DFT results

Task: estimate the DFT (PBEsol) result for Zr$_{4}$CrN$_{5}$ (Immm).
Answer: theoretical band gap 0.00 eV

Q: What does DFT (PBE) give for a neutral vacant Sc site (VSc) in ScTaInC (P6$_{3}$mc) (+0.8% biaxial (0001) strain, 32-atom supercell, elemental reference states) (remark: doubtful: it includes the strain energy of another functional's geometry)?
A: The formation enthalpy is 4.32 eV.

Q: What does HSEsol give for a neutral vacant Ge site (VGe) in GeSi$_{2}$N$_{4}$ (P2$_{1}$/m) (simulation box of 28 atoms) (remark: doubtful: the moment doesn't fit the electron count, so bands are partly filled on this k-mesh)?
A: The theoretical largest energy gap near the Fermi level is 3.474 eV, the theoretical HOMO-LUMO gap is 0.000 eV, the net spin magnetisation per cell is 3 Bohr magnetons and the largest local spin magnetic moment μ$_{spin}$ is 0.774 Bohr magnetons.

Task: estimate the AM05 result for the (110) face of CsKSe (F-43m) (5.7-Å-thick slab).
Answer: VBM depth below vacuum 3.07 eV

Q: What does DFT (LDA) give for C substituting for P (next to 3 Ba and 6 Li) in LiBaP (P31m) (1 in 9)?
A: The net spin magnetisation per cell is 0.970 Bohr magnetons and the largest local spin magnetic moment μ$_{spin}$ is 0.646 Bohr magnetons.

Task: estimate the DFT (PBEsol) result for CoPtCu (P3m1).
Answer: unit-cell edge length a 2.635 Å, cell parameter along the c axis 6.270 Å, volumetric mass density 13.99 g/cm^3, average nearest-neighbor distance 2.523 Å and minimum interatomic distance 2.483 Å

Task: estimate the DFT (PBE) result for MoRu$_{3}$Si$_{4}$ (P-6m2) (remark: doubtful: it includes the strain energy of another functional's geometry).
Answer: enthalpy of mixing ΔH$_{mix}$ from the P-6m2 end members RuSi and MoSi -16.55 meV/atom

Task: estimate the DFT (PBEsol) result for the (11-20) face of MgCdZn$_{2}$S$_{4}$ (P3m1) (3.9-Å-thick slab).
Answer: VBM depth below vacuum 6.32 eV